r2SCAN with semicore states predicts that a Ga atom (bonded to 4 O at 1.81 to 1.84 Å) in a-InGaO (In:Ga = 1:2) (defect-free, quenched sample 8) (remark: such values missed their lab check; a learned potential made the glass) has a nuclear quadrupole coupling constant C_Q of ⁷¹Ga of -11.4 MHz. HSE06 on r2SCAN geometries gives a Ga atom (neighbours O at 1.82, 1.85, 1.86 and 1.86 Å; nearest metal Ga at 2.94 Å; 3.04 Å from the defect) at interstitial H (charge +1; as a hydroxyl; nearest metals Zn at 2.4 Å, Zn at 2.5 Å, Ga at 2.6 Å, Zn at 2.7 Å and Ga at 3.0 Å) in amorphous Ga-Zn oxide (Ga:Zn = 2:1) (remark: such values missed their lab check; a learned potential made the glass; includes a lasting rearrangement of the glass; the sign means little, as η is near 1) a nuclear quadrupole coupling constant C_Q of ⁷¹Ga of -12.7 MHz and a ηQ of 0.95.